ωB97M-V/SMD//B3LYP-D4 predicts that the first intermediate of Ge–Si bond scission in Ge(OH)F2-SiH3 (SiGe cluster model) by aqueous HF2⁻ (3 further explicit waters, etchant at 1 mol/L, associative path; at this point: adduct) has a Ge-Si Wiberg bond order (bond to the leaving group) of 0.91, an intrinsic atomic orbital charge on the central Ge of 1.41 e and an intrinsic atomic orbital charge on the leaving Si of 0.43 e. ωB97M-V/SMD//B3LYP-D4 predicts that the second transition state in the aqueous oxidation of the Ge-Si bond of GeH2F-SiH3 (a cluster model of SiGe) by H2O2 (3 further explicit waters, etchant at 1 mol/L, multistep oxidation; at this point: Ge-O forms, Ge-Si breaks and O-O breaks) has a Ge-Si Wiberg bond order (bond to the leaving group) of 0.76, an intrinsic atomic orbital charge on the central Ge of 0.63 e, an intrinsic atomic orbital charge on the leaving Si of 0.63 e and a Ge-O Wiberg bond order (forming bond) of 0.16.